DFT results

- tetragonal hafnium titanium vanadium nitride (Hf₂Ti₂VN₅) (I4/mmm): vdW-DF-cx density of states within about 0.2 eV of the Fermi level 0.480 states/eV per atom